Calculated properties

Crystal & Symmetry & System & Method & Remark & Result \\
\hline
LaCO & C2/m & negative charge carriers (e⁻) & HSE06+SOC & - & thermoelectric power at 900 K and a carrier density of 1e+18 cm⁻³ -755 μV K⁻¹; thermoelectric power at 900 K and a carrier density of 1e+19 cm⁻³ -557 μV K⁻¹; thermoelectric power at 900 K and a carrier density of 1e+20 cm⁻³ -360 μV K⁻¹; thermoelectric power at 900 K and a carrier density of 1e+21 cm⁻³ -170 μV K⁻¹ \\
Rb2KHoF6 & Fm-3m & holes & r²SCAN+SOC & The holes are so heavy that they may hop rather than move in bands, which the calculation assumes & thermoelectric power at 900 K and a carrier density of 1e+18 cm⁻³ 922 μV K⁻¹; thermoelectric power at 900 K and a carrier density of 1e+19 cm⁻³ 724 μV K⁻¹; thermoelectric power at 900 K and a carrier density of 1e+20 cm⁻³ 525 μV K⁻¹; thermoelectric power at 900 K and a carrier density of 1e+21 cm⁻³ 326 μV K⁻¹ \\
ScTaS4 & P2/m & valence-band holes & HSE06+SOC & - & thermoelectric power at 900 K and a carrier density of 1e+18 cm⁻³ 16 μV K⁻¹; thermoelectric power at 900 K and a carrier density of 1e+19 cm⁻³ 407 μV K⁻¹; thermoelectric power at 900 K and a carrier density of 1e+20 cm⁻³ 297 μV K⁻¹; thermoelectric power at 900 K and a carrier density of 1e+21 cm⁻³ 122 μV K⁻¹ \\
Sr2TiSnO6 & C2/m & valence-band holes & r²SCAN+SOC & - & thermoelectric power at 900 K and a carrier density of 1e+18 cm⁻³ 835 μV K⁻¹; thermoelectric power at 900 K and a carrier density of 1e+19 cm⁻³ 637 μV K⁻¹; thermoelectric power at 900 K and a carrier density of 1e+20 cm⁻³ 439 μV K⁻¹; thermoelectric power at 900 K and a carrier density of 1e+21 cm⁻³ 244 μV K⁻¹ \\
BaHfOS2 & P4/mmm & valence-band holes & r²SCAN+SOC & - & thermoelectric power at 900 K and a carrier density of 1e+18 cm⁻³ 812 μV K⁻¹; thermoelectric power at 900 K and a carrier density of 1e+19 cm⁻³ 615 μV K⁻¹; thermoelectric power at 900 K and a carrier density of 1e+20 cm⁻³ 418 μV K⁻¹; thermoelectric power at 900 K and a carrier density of 1e+21 cm⁻³ 229 μV K⁻¹ \\
YbClF & P4/nmm & electrons & HSE06+SOC & - & thermoelectric power at 900 K and a carrier density of 1e+18 cm⁻³ -564 μV K⁻¹; thermoelectric power at 900 K and a carrier density of 1e+19 cm⁻³ -368 μV K⁻¹; thermoelectric power at 900 K and a carrier density of 1e+20 cm⁻³ -186 μV K⁻¹ \\
LaGaF6 & Fm-3m & valence-band holes & HSE06+SOC & The holes are so heavy that they may hop rather than move in bands, which the calculation assumes & thermoelectric power at 900 K and a carrier density of 1e+18 cm⁻³ 946 μV K⁻¹; thermoelectric power at 900 K and a carrier density of 1e+19 cm⁻³ 748 μV K⁻¹; thermoelectric power at 900 K and a carrier density of 1e+20 cm⁻³ 549 μV K⁻¹; thermoelectric power at 900 K and a carrier density of 1e+21 cm⁻³ 351 μV K⁻¹ \\
fluornatrocoulsellite (Na3CaMg3AlF14) & - & valence-band holes & HSE06+SOC & The holes are so heavy that they may hop rather than move in bands, which the calculation assumes & thermoelectric power at 900 K and a carrier density of 1e+18 cm⁻³ 925 μV K⁻¹; thermoelectric power at 900 K and a carrier density of 1e+19 cm⁻³ 727 μV K⁻¹; thermoelectric power at 900 K and a carrier density of 1e+20 cm⁻³ 528 μV K⁻¹; thermoelectric power at 900 K and a carrier density of 1e+21 cm⁻³ 332 μV K⁻¹ \\